Computed values

When S substituting for Cl (site 2 of 2) in RbYIn2Cl6 [R3] (1 in 24) is calculated with GGA-PBEsol, the substitution energy is 1.97 eV. When a (010) film of Cu5 Pd6 Ta1 (~12 Å thick ({110} of the parent tetragonal lattice), outermost Cu replaced by Ag) is calculated with DFT-LDA, the density of states within about 0.2 eV of the Fermi level is 0.312 states/eV per atom. When a C-on-B substitution in B6 Co21 Mn2 [#225] (1 of 6 replaced) is calculated with GGA-PBEsol, the substitution energy is 1.00 eV. When Al6 La2 Zn3 [#189] is calculated with GGA-PBEsol, the volume is 19.7 Å³ per atom.